Task: estimate the HSE06 result for an O vacancy (charge +1; the missing O was bonded to 1 In, 1 Ga and 2 Zn; nearest metals Ga at 1.8 Å, Zn at 2.0 Å, In at 2.3 Å, Zn at 2.6 Å and Ga at 3.5 Å) in amorphous InGaZnO4 of low density (5.53 g/cm³) (remark: not checked against measurements; a learned potential made the glass).
Answer: relative energy E_rel (zero at the mean of the two neighboring charge states, positive for a never-stable form) 0.52 eV